Computed values

CaAu2Cd5 (Immm) by r2SCAN => average volume per atom 22.4 A^3/atom
O3-NaTiO2 (R-3m) by r2SCAN (remark: the magnetic order is undecided) => largest local moment 0.67 Bohr magnetons, magnetisation μ_0M 0.28 T, magnitude of the spin polarisation P at the Fermi energy 99 %, magnetic energy difference ΔE = E_other − E_FM (lowest-energy other order) -2 meV per magnetic atom
rhombohedral lanthanum ferrite by r²SCAN+U => calculated minimum direct energy gap 2.76 eV
YNiAl5 (Cmcm) by r2SCAN => average volume per atom 18.5 A^3/atom
Y2BaO2 (I4/mmm) by r2SCAN => mass per unit volume 3.95 g cm⁻³, ΔE vs. competing phases 77 meV per atom, cohesive energy of the solid 5.70 eV per atom, Fermi-level density of states 0.50 per eV per atom
Ir3Li (Imm2) by r2SCAN => bulk modulus 267 GPa
Mn2CoRhAs2 (Pm) by r2SCAN => net magnetic moment μ 1.11 Bohr magnetons per atom
FeAl6 (Cmcm) by OFR2 => net magnetic moment μ 0.00 Bohr magnetons per atom